When an ordered monolayer of the alkyne C8H6 (R-C≡CH → RCC* + ½ H2, R = phenyl) on bare Pt(111) surface (4.28 × 10¹⁴ molecules/cm², 2 per cell) is calculated with BEEF-vdW on rev-vdW-DF2 geometries (remark: this kind of calculation missed its lab check; such changes were mostly too negative), the work-function modification Δϕ due to the coating is -2.41 eV.
When an In atom (with a share of the trapped electrons; neighbours O at 2.12, 2.14, 2.14 and 2.25 Å; nearest metal In at 3.18 Å; 2.01 Å from the defect) at an O vacancy (charge 0; the missing O was bonded to 3 In; nearest metals In at 1.9 Å, In at 2.0 Å, In at 2.6 Å, Ga at 2.7 Å and Ga at 3.2 Å) in a-InGaZnO (In:Ga:Zn = 2:1:3) is calculated with r2SCAN ΔSCF (remark: not checked against measurements; a learned potential made the glass), the In 3d core-level binding energy shift relative to the In average in the defect-free film is -0.60 eV.
When a ferroelectric Pca2_1 Hf0.5Zr0.5O2(001) film sandwiched between O-terminated IrO2(100) electrodes under short-circuit conditions (8 cation planes thick, ordered alloy, rutile IrO2 strained to fit the film, abrupt single-domain model, polarization counted from cubic fluorite, with 1/2 O added for each outermost cation at its top interface, polarized toward the top interface) is calculated with PBEsol on r2SCAN+rVV10 geometries (remark: not checked against measurements; an electrode reconstructed), the Ez in the film (+z along the out-of-plane polarization) is 3.9 MV/cm.
We ran r2SCAN ΔSCF on r2SCAN+rVV10 geometries on an I atom (bonded to Ti of the surface) of reacted HI (split into I (on Ti) and H (on Ti)) on clean (100)-oriented TiN surface (adsorbed at an areal density of 0.86/nm²) (remark: not checked against measurements; other products may be lower) and found that its ΔBE(I 3d5/2) vs. I bonded to H in HI(g) (adsorbate-free surface work function Φ added) is -5.84 eV, its I 3d5/2 BE shift, initial-state part (adsorbate-free surface WF added, reference: I bonded to H in gas-phase HI) is -2.85 eV and its I 3d5/2 BE shift due to final-state effects, referenced to I bound to H in HI vapor (WF of the adsorbate-free surface added to the BE) is -2.99 eV.
We ran PBEsol ΔSCF on r2SCAN+rVV10 geometries on a surface Ir atom (bonded to 9 Ir, and to Cl and Ti of the adsorbate; 0.1 Å above the adsorbate-free surface's top heavy atom; one of 2 alike) beside the adsorbed product of the step TiCl4 → TiCl3* + Cl* on bare Ir(111) (coverage 0.98 per nm²) (remark: its lab check passed, but had no case like this; the product may have lower forms) and found that its Ir 4f7/2 binding energy (referenced to the Fermi level, calibrated to one measured line) is 60.47 eV and its binding energy offset of the iridium 4f7/2 photoemission peak from the substrate's own peak is -0.34 eV.
When polar o-Hf0.75Zr0.25O2 with 12.5% of the cations replaced by Gd and 3.12% of the O sites left vacant as compensation (zero pressure, one Hf21Zr7Gd4O62 SQS) is calculated with DFT (r2SCAN) (remark: not checked against measurements), the Hill-averaged bulk modulus is 202 GPa and the Hill-averaged shear modulus is 90 GPa.
When Bi on Ge's site next to Si on Ge's site in diamond-cubic Ge in Fd-3m (at the measured lattice, charge +1, atom: Bi with 1 Si at 2.64 Å and 3 Ge at 2.69 Å, part of the defect) is calculated with DFT (r2SCAN), the net Bader charge on Bi in the ground state is -0.02 e.
When O2 on Rh(100) is calculated with optB88-vdW//rev-vdW-DF2 (remark: the same calculation in rev-vdW-DF2 missed its lab check), the ΔE_ads (negative for stable adsorption) is -1.97 eV and the reaction energy of formation from gaseous H2O and gaseous H2 is 2.80 eV.
We ran optB88-vdW//rev-vdW-DF2 on C2H5* → CH3* + CH2* on aluminum-terminated D0₂₃-phase ZrAl3(110) (remark: not checked against measurements) and found that its energy change of the surface reaction, each species adsorbed on its own is -0.35 eV.
We ran HISS on rhenium replacing aluminum (Re_Al) in AlN (aluminum nitride) (N↑ − N↓ equivalent to 0 μB at q = +4 and 1 μB at q = +3) (remark: an unsure charge correction; this method missed its lab check) and found that its transition level (4+/3+) above Ev is 0.33 eV and its transition level (4+/3+) below Ec is 6.29 eV.
When the reaction cyclo[CH(SiI)CHCHCHCH]* → cyclo[CH(Si)CHCHCHCH]* + I* on Si-terminated HfSi(210) (axes b < c < a) is calculated with harmonic transition-state theory on r2SCAN+rVV10//rev-vdW-DF2 (remark: the same calculation in rev-vdW-DF2 missed its lab check on barriers), the decadic logarithm of the forward rate coefficient in s⁻¹ at 200 °C is 9.6, the decadic logarithm of the forward rate coefficient in s⁻¹ at 300 °C is 10.1, the decadic logarithm of the forward rate coefficient in s⁻¹ at 400 °C is 10.4 and the log₁₀(k_−1/s⁻¹), reverse step, per site with θ = 1 for each reacting adsorbate, T = 300 °C is 12.3.
When the aqueous cleavage of the Si-Cl bond of Si(SiH3)3-Cl (a cluster model of silicon after a halogen's etch) by F⁻ (2 further explicit waters, etchant at 1 mol/L, associative path) is calculated with LC-ωPBE-D3(BJ)/SMD//B3LYP-D4 (remark: this method missed its lab check; rough, as its top isn't a saddle), the Gibbs energy of activation at 25 °C taken as the largest increase from the reactants or any preceding minimum is 30.4 kJ/mol and the log10 of the Eyring rate constant per bond (s⁻¹) at 25 °C and 1 M etchant is 7.5.
We ran r2SCAN ΔSCF on r2SCAN+rVV10 geometries on a Cl atom (bonded to Hf, and to Zn of the surface; one of 3 alike) of intact adsorbed HfCl4 on hydroxylated wurtzite ZnO(0001), with 5.6 bridging OH per nm² (coverage 0.92 per nm²) (remark: not checked against measurements; the slab has an unscreened polarization field; a bond of the surface opens) and found that its Cl 2p3/2 core-level shift (CLS) from the line of Cl bound to Hf in gas-phase HfCl4 is -3.69 eV, its initial-state term of ΔEB(Cl 2p3/2) relative to Cl attached to Hf in HfCl4 gas is -2.33 eV and its screening contribution to the Cl 2p3/2 binding energy shift with respect to Cl bound to Hf in gaseous HfCl4 is -1.36 eV.
We ran rev-vdW-DF2//r2SCAN+rVV10 on RuO4 adsorbed on the clean β-Si3N4(0001) surface (associative (non-dissociative) adsorption at 0.67 nm⁻²) (remark: not checked against measurements; not fully relaxed; the surface is metastable, as it has a lower form) and found that its binding energy to the surface (negative if bound) is -5.60 eV.
When bromine replacing tellurium (Br_Te) in BiSbTe3 in #10 (ordered alloy, 1e site, 2 Sb + 4 Bi neighbours at a mean 3.23 Å) is calculated with hybrid DFT (HSE06), the nearest-neighbor Br-Bi distance (charge state +1) is 3.27 Å and the off-centre displacement of the Br atom at charge +1 is 0.00 Å.
We ran PBEsol ΔSCF on r2SCAN+rVV10 geometries on a surface N atom (bonded to 5 Ta, and to W of the adsorbate; 0.5 Å below the adsorbate-free surface's top heavy atom) beside reacted W(NtBu)2(NMe2)2 (split into C10H24N3W (on N and Ta) and C2H6N (on Ta)) on adsorbate-free cubic-phase TaN(100) with structural distortion (adsorbed at an areal density of 0.65/nm²) (remark: its lab check passed, but had no case like this; the thin slab distorts; the surface is metastable, as it has a lower form; the slab is probably too thin, so it may be 0.4 eV off; other products may be lower) and found that its N 1s binding energy (referenced to the Fermi level, calibrated to one measured line) is 398.55 eV and its binding energy offset of the nitrogen 1s photoemission peak from the substrate's own peak is -0.09 eV.
When the Cl dopant at the O site of amorphous In-Zn-O with cation ratio In:Zn = 5:1 (mean of the values at the individual sites) is calculated with DD-PBE0 (remark: a learned potential made the glass; not checked against measurements; a lower hop is often missed; one hop doesn't show how mobile it is), the smallest single-hop migration energy barrier for Cl at charge +1 is 1.98 eV.
We ran HISS on substitutional tungsten (W_Zn) near the interface in an amorphous Al2O3-on-InGaZn4O7 stack, both layers amorphous (2.7 Å deep in a-InGaZn4O7, measured from interface 1) (remark: one site in one model; shallow levels aren't counted) and found that its Fermi-level-independent charge state in the band gap of amorphous InGaZn4O7 is 4 e.
We ran hybrid DFT (HSE06) on polar o-Hf0.5Zr0.5O2 co-doped with cation-site Al (3.12%) and anion-site H (1.56%) (no applied stress, random alloy modelled by one Zr16Hf15AlO63H SQS, single-domain, axis convention: 1 the longest axis, 3 parallel to P on the fluorite-referenced branch) (remark: not checked against measurements) and found that its C11 is 350 GPa, its C22 is 403 GPa, its C33 is 394 GPa, its C23 is 129 GPa, its C13 is 100 GPa and its C12 is 133 GPa.
When carbon replacing sulfur (C_S) in molybdenite (molybdenum disulfide) in #194 (2H polytype, at the measured lattice, charge -1, C3v symmetry, local vibrational mode: the 2nd highest of 2, mainly a stretch of Mo-C, degenerate) is calculated with RPBE, the harmonic frequency ω is 577 1/cm.
We ran DD-PBE0 on HSE06 geometries on a pair made of silicon replacing arsenic and silicon replacing arsenic (Si_As–Si_As) in GaAs (gallium arsenide) (charge -1, spin 1/2, about C2v symmetry, nucleus: Si with 4 Ga at 2.38 to 2.44 Å, part of the defect and with the most spin, mean of 2 alike) (remark: probably depends on the cell's size; the isotropic part lacks core polarization) and found that its Si-29 contact hyperfine constant is -8.02 MHz and its ²⁹Si anisotropic hyperfine parameter b (with A∥ = a + 2b) is -16.4 MHz.
We ran r2SCAN on r2SCAN+rVV10 geometries on one H2O molecule in Hf2Si2O5N2 (amorphous) (at the minimum-energy site of one simulation cell, centre 2.15 Å from the closest atom of the guest-free glass, closest contact H···O = 1.29 Å) (remark: not checked against measurements; a learned potential made the glass; for the intact gas, which may also react with the glass) and found that its solution energy E_sol (gas-phase reference, negative = bound) is -0.62 eV.
When the gas-phase protolysis Ta(CH3)3Cl2 + CH3CH2OH → Ta(CH3CH2O)(CH3)2Cl2 + CH4 is calculated with ωB97M-V//ωB97X-D3(BJ), the ratio of the Eckart tunneling-corrected to the uncorrected rate constant for the highest TS at 100 °C is 2.8, the ratio of the Eckart tunneling-corrected to the uncorrected rate constant for the highest TS at 200 °C is 1.9, the ratio of the Eckart tunneling-corrected to the uncorrected rate constant for the highest TS at 300 °C is 1.5 and the ratio of the Eckart tunneling-corrected to the uncorrected rate constant for the highest TS at 400 °C is 1.4.
We ran RPBE ΔSCF on r2SCAN+rVV10 geometries on a Ti atom (in Cl3Ti; bonded to 3 Cl, and to 4 W of the surface) of the adsorbed product of the step TiCl4 → TiCl3* + Cl* on clean W(110) surface (adsorbed at an areal density of 0.88/nm²) (remark: not checked against measurements; the product may have lower forms; less sure for a transition metal in a compound) and found that its shift in Ti 2p3/2 core ionisation energy (binding energy plus adsorbate-free surface work function) relative to titanium attached to 4 Cl in TiCl4 gas is -5.25 eV.
We ran DFT (r2SCAN) on an O atom (bonded to 1 Ga and 3 Zn; 2.88 Å from the defect) at interstitial H (charge -1; as H on metal; nearest metals Zn at 1.6 Å, Zn at 1.7 Å, Ga at 2.5 Å, Zn at 2.9 Å and Zn at 2.9 Å) in amorphous Ga-Zn oxide (Ga:Zn = 1:2) (remark: such values missed their lab check; a learned potential made the glass; usually not the lowest form at this charge; includes a lasting rearrangement of the glass) and found that its nuclear quadrupole coupling constant C_Q of ¹⁷O is -2.75 MHz and its asymmetry parameter η of the electric field gradient tensor is 0.77.
We ran DFT (r2SCAN) on an O atom (bonded to 2 Ga and 1 Zn; 2.79 Å from the defect) at an O vacancy (charge +2; the missing O was bonded to 2 Ga and 1 Zn; nearest metals Ga at 1.9 Å, Zn at 2.6 Å, Ga at 2.6 Å, Ga at 3.3 Å and Zn at 3.4 Å) in amorphous In-Ga-Zn oxide (In:Ga:Zn = 1:3:2) (remark: such values missed their lab check; a learned potential made the glass) and found that its nuclear quadrupole coupling constant C_Q of ¹⁷O is 5.23 MHz and its asymmetry parameter η of the electric field gradient tensor is 0.28.
When a parallel bilayer of GaS with its upper layer shifted 5/12 of the cell's long diagonal from AbbA AbbA stacking (under a vertical pressure of 8 GPa, sites lettered from the bottom, anions in capitals, AbbA BccB is at 1/3) is calculated with r2SCAN+rVV10 (remark: not checked against measurements), the energy/enthalpy difference from AbbA BccB stacking is 37.13 meV per unit cell, the interlayer separation measured between the facing planes of atoms is 2.621 Å and the electrostatic potential of the top vacuum region relative to the bottom one is -26.8 mV.
When a gallium interstitial defect (Ga_i) in TiTaN2 (titanium tantalum nitride) in #141 (chemically ordered alloy) is calculated with PBEsol on r2SCAN geometries (remark: not checked against measurements; it pushes an atom of N off its site), the dissolution energy of Ga, referenced to bulk Ga is 9.57 eV.
We ran DFT (r2SCAN) on platinum replacing hafnium (Pt_Hf) in HfZrO4 (HZO) in #7 (polar orthorhombic phase, alternating Hf/Zr (001) layers, charge state -4) (remark: such values missed their lab check) and found that its initial-state O 1s core-level binding energy shift relative to pristine bulk for an atom 2.2 Å from the defect center (3rd highest value among 3 inequivalent site types at that distance) is -0.92 eV, its initial-state O 1s core-level shift (ΔBE) from pristine bulk for one atom in the shell 2.2 Å from the defect center, ranked 2nd of the shell's 3 site classes by decreasing value is -0.19 eV, its initial-state O 1s ΔBE referenced to the defect-free host (1 atom, distance to defect center 2.2 Å, algebraic maximum over 3 nonequivalent sites at that distance) is 0.05 eV, its initial-state ΔBE(O 1s) vs. defect-free crystal (single atom at r = 2.5 Å from defect center) is -1.16 eV, its initial-state ΔBE(O 1s) vs. defect-free crystal (single atom at r = 2.6 Å from defect center) is -1.18 eV and its initial-state ΔBE(O 1s) vs. defect-free crystal (single atom at r = 2.7 Å from defect center) is -1.06 eV.
We ran r2SCAN+rVV10//rev-vdW-DF2 on Mo(CO)6 on a tetragonal MoSi2(110) surface terminated by both Mo and Si atoms (remark: the same calculation in rev-vdW-DF2 missed its lab check on binding energies) and found that its harmonic Gibbs free energy of adsorption at 10 Pa and 200 °C is 0.09 eV, its harmonic Gibbs free energy of adsorption at 10 Pa and 300 °C is 0.37 eV and its harmonic Gibbs free energy of adsorption at 10 Pa and 400 °C is 0.65 eV.
We ran PBEsol (partly with r2SCAN force constants) + T-matrix and Boltzmann transport on W on In's site in wurtzite InN in P63mc (charge +3, no free-carrier scattering, 1e20 defects/cm³) (remark: the same calculation in r2SCAN missed its lab check on dopants that give free carriers; the defect's scattering is probably a little low; from a small supercell, whose images affect the defect strongly; the host's gap nearly or wholly closes in this functional) and found that its average defect scattering rate of 0.5 THz phonons from the force-constant difference alone is 0.023 ns⁻¹, its average defect scattering rate of 1 THz phonons from the force-constant difference alone is 0.40 ns⁻¹, its average defect scattering rate of 1.5 THz phonons from the force-constant difference alone is 2.5 ns⁻¹, its average defect scattering rate of 2 THz phonons from the force-constant difference alone is 11 ns⁻¹, its average defect scattering rate of 3 THz phonons from the force-constant difference alone is 62 ns⁻¹ and its average defect scattering rate of 4 THz phonons from the force-constant difference alone is 80 ns⁻¹.
We ran LAK on r2SCAN geometries on a Ga atom (bonded to 4 O at 1.82 to 1.89 Å) in amorphous In-Ga oxide (In:Ga = 3:1) (defect-free, quenched sample 8) (remark: such values missed their lab check; a learned potential made the glass) and found that its C_Q (e²qQ/h) of ⁷¹Ga is -20.9 MHz.